Computed values

rhombohedral ZnCu2AuY4 (R-3m) by r2SCAN => density of states within about 0.4 eV of the Fermi level 0.640 states/eV per atom
Cu2Al3 (P-3m1), Sc substituting for Al (6-fold site), 1 in 27 by OFR2 => density of states within about 0.4 eV of the Fermi level 0.300 states/eV per atom